Simulation summary

Calculations on an I-42d CuGaS2(110)/Cc Cu2SiS3(010) junction with r2SCAN+rVV10 yield a W_sep of 1.39 J m-2, a closest atomic contact across the interface of 2.20 Å and a dipole potential step across the interface of -0.436 eV. With r2SCAN+rVV10, we obtain for a Fm-3m NaCl(100)/Fm-3m MnSe(100) junction a W_sep of 0.601 J m-2, a closest atomic contact across the interface of 2.87 Å and a dipole potential step across the interface of -1.24 eV.